DFT results

With PBEsol + transition-state theory with r2SCAN vibrations, we obtain for the nickel silicide NiSi [#62] (Ni excess of 0.2 at.%) (remark: the same calculation in r2SCAN missed its lab check on diffusion in compounds; a lower path may exist) an Arrhenius activation energy of the a-axis net-transport diffusion coefficient (not the tracer one) of Ni at 300 °C of 2.49 eV, a log10 of the mass-transport (non-tracer) diffusion coefficient of Ni along the a axis in cm²/s at 100 °C of -35.3, a log10 of the mass-transport (non-tracer) diffusion coefficient of Ni along the a axis in cm²/s at 300 °C of -23.5 and a log10 of the mass-transport (non-tracer) diffusion coefficient of Ni along the a axis in cm²/s at 400 °C of -20.3.